Task: estimate the r2SCAN-D4//ωB97X-D3(BJ) result for the gas-phase dissociative electron attachment e⁻ + GeMe3(NHMe) → GeMe2(NHMe) + CH3⁻ (remark: not checked against measurements).
Answer: thermochemical threshold energy at 0 K 3.12 eV

Q: What does PBE0-D3(BJ)//ωB97X-D3(BJ) give for the gas-phase ion-pair formation e⁻ + 4-FC6H4NH2 → C6H4F⁺ (SMILES Fc1cc[c]cc1) + NH2⁻ + e⁻ (parent molecule: 4-fluoroaniline) (remark: not checked against measurements)?
A: The thermochemical threshold energy at 0 K is 12.44 eV.

Q: What does ωB97M-V//ωB97X-D3(BJ) give for dissociative ionization of gas-phase BH(CO) by electron impact to give B(CO)⁺ + H + 2e⁻ (remark: not checked against measurements)?
A: The thermochemical threshold energy at 0 K is 12.92 eV.

Task: estimate the ωB97M-V//ωB97X-D3(BJ) result for the gas-phase ion-pair formation e⁻ + Hf(OiPr)4 → Hf(OiPr)3⁺ + OiPr⁻ + e⁻ (remark: not checked against measurements).
Answer: thermochemical threshold energy at 0 K 9.16 eV